Computed values

When Te substituting for Br in InBr (Cmcm) (1 in 12) is calculated with DFT-LDA (remark: doubtful: it includes the strain energy of another functional's geometry), the substitution energy is 1.36 eV.

When a substitutional Zn impurity at the Ag site (Zn_{Ag}) in tetragonal AgTi2 (I4/mmm) (1 in 9) is calculated with SevenNet-l3i5 (machine-learned potential), the substitution energy is -0.20 eV.

When a substitutional Cr impurity at the W site (Cr_{W}) in hexagonal NbSe2Te2W (P-6m2) (1 in 4) is calculated with MACE-MPA-0 (machine-learned potential) (remark: doubtful: it includes the strain energy of another functional's geometry), the substitution energy is 0.69 eV.

When a substitutional As impurity at the Te site (As_{Te}) in wurtzite MgTe (1 in 18) is calculated with GGA-PBEsol, the substitution energy is 2.10 eV.